Simulation summary

We ran HISS on the (110) CdPb2SeTe2 surface (C2/m, #12) (d_slab = 12.5 Å) and found that its calculated direct band gap is 1.762 eV. We ran WC on LiTlSe2 (I-42d) and found that its calculated direct band gap is 0.845 eV.